Computed values

| Formula | Space group | Case | Theory | Remark | Surface formation energy [J/m2] |
|---|---|---|---|---|---|
| HfNiSi3(100) surface | Cmmm | 3.9 Å film | r2SCAN meta-GGA | - | 1.53 |
| FePdPtV(100) surface | I-4m2 | 7.5 Å film | r2SCAN meta-GGA | doubtful | 2.45 |
| AsHf(001) surface | Cmcm | 4.4 Å film | HISS | doubtful: it includes the strain energy of another functional's geometry | 1.36 |
| Cd2Mg2S3Te(11-20) surface | P3m1 | 6.3 Å film | HSE06 hybrid DFT | - | 0.36 |
| MgTiZn2(110) surface | Fm-3m | 6.7 Å film | HSE06 hybrid DFT | doubtful: it includes the strain energy of another functional's geometry | 1.26 |
| Ag2ScY3(110) surface | P4/mmm | 10.0 Å film | mBEEF | doubtful: it includes the strain energy of another functional's geometry | 0.94 |
| Ir3MoTi4(100) surface | I4/mmm | 4.4 Å film | DFT-LDA | doubtful: it includes the strain energy of another functional's geometry | 2.75 |
| AgBiSTe | P4/nmm | (100) surface, 11.7 Å film | DFT-LDA | doubtful: it includes the strain energy of another functional's geometry | 0.35 |
| K2Sn3Te5 | C2/m | (010) surface, 9.0 Å film | PBEsol+D3(BJ) | doubtful: it includes the strain energy of another functional's geometry | 0.50 |
| MgCdSSe | P3m1 | (11-20) surface, 4.2 Å film | DFT-LDA | doubtful: it includes the strain energy of another functional's geometry | 0.52 |
| Ca3InN3(0001) surface | P6_3/m | 5.0 Å film | r2SCAN meta-GGA | - | 0.64 |
| AgIn2NaTe4(100) surface | I-42m | 6.4 Å film | PET-OMat-S (machine-learned potential) | - | 0.41 |